{"formula": "monoclinic HfO2", "sg": "P21/c", "case": "Ba on Hf's site next to F on O's site", "xc": "HSE06", "remark": "the host may rearrange around Ba_Hf–F_O(+2); a lower state of Ba_Hf–F_O(+2) may be missing; the host may rearrange around Ba_Hf–F_O(+1)", "ε(+/2+) − Ev [eV]": 0.51, "Ec − ε(+/2+) [eV]": 5.17}
{"formula": "cubic InP", "sg": "F-43m", "case": "Cd_{In}-Cd_{In} complex", "xc": "HSE06", "ε(2-/-) − Ev [eV]": 0.35, "Ec − ε(2-/-) [eV]": 1.00}
{"formula": "Sr2YSbO6", "sg": "P2_1/c", "case": "Li_{Sr}", "xc": "HSE06", "remark": "further charges may be stable", "ε(-/+) − Ev [eV]": 0.68, "Ec − ε(-/+) [eV]": 5.09}
{"formula": "double perovskite Ba2MgMoO6", "case": "K_{Ba}", "xc": "r²SCAN with HSE06 band edges", "ε(-/0) − Ev [eV]": 0.75, "Ec − ε(-/0) [eV]": 2.70}
{"formula": "β-GeSe2", "sg": "P2_1/c", "case": "As_{Ge}, 4e Wyckoff site, (x, y, z) = (0.16, 0.5, 0.3)", "xc": "r²SCAN+rVV10 with HSE06 band edges", "ε(0/+) − Ev [eV]": 0.96, "Ec − ε(0/+) [eV]": 1.47, "ε(-/0) − Ev [eV]": 1.45, "Ec − ε(-/0) [eV]": 0.99}
{"formula": "Mg2ZnP2", "sg": "P3m1", "case": "Vac_{Mg}, Wyck. 1b, frac. coords. 1/3 2/3 0.36", "xc": "HSE06", "remark": "further charges may be stable", "ε(2-/2+) − Ev [eV]": 0.07, "Ec − ε(2-/2+) [eV]": 1.58}
{"formula": "InAlN2", "sg": "I-42d", "case": "Si on Al's site", "xc": "r²SCAN with HSE06 band edges", "ε(0/+) − Ev [eV]": 2.51, "Ec − ε(0/+) [eV]": 0.03}
{"formula": "wurtzite GaN", "case": "Fe_{Ga}-C_{Ga} complex", "xc": "HSE06", "ε(+/2+) − Ev [eV]": 0.31, "Ec − ε(+/2+) [eV]": 2.89, "ε(0/+) − Ev [eV]": 2.03, "Ec − ε(0/+) [eV]": 1.17}
{"formula": "GeSiS3", "sg": "P2_1/c", "case": "P_{Si}", "xc": "DD-RSH-CAM", "ε(-/+) − Ev [eV]": 1.96, "Ec − ε(-/+) [eV]": 1.31}
{"formula": "Y2(CN2)3", "sg": "C2/m", "case": "Zr_{Y}", "xc": "r²SCAN with HSE06 band edges", "remark": "further charges may be stable", "ε(0/+) − Ev [eV]": 2.59, "Ec − ε(0/+) [eV]": 0.98}
{"formula": "BaSiN2", "sg": "Cmce", "case": "Vac_{N}, Wyckoff site 8f, x = 0, y = 0.1, z = 0.42", "xc": "r²SCAN with HSE06 band edges", "ε(-/0) − Ev [eV]": 3.19, "Ec − ε(-/0) [eV]": 0.93}
{"formula": "Ag2In2Te3S", "sg": "C2", "case": "F_{Te}, 2a site at (0, 0.73, 0)", "xc": "r²SCAN+rVV10 with HSE06 band edges", "remark": "further charges may be stable", "ε(-/+) − Ev [eV]": 0.98, "Ec − ε(-/+) [eV]": 0.08}